Simulation summary

BrCl5KRbTi [Imm2, No. 44]
functional: SOGGA
remark: doubtful: the cell and its end members may not have kept one structure
energy relative to the composition-weighted average of Rb2TiBrCl5 and K2TiBrCl5 in their I4mm forms: 0.685 meV/atom